DFT results

According to r2SCAN, Na2CuP in No. 63 has a magnetization M of 0.00 Bohr magnetons per atom.
At the r2SCAN level, Ba4Nb2O9 in No. 150 shows a magnetization M of 0.00 Bohr magnetons per atom.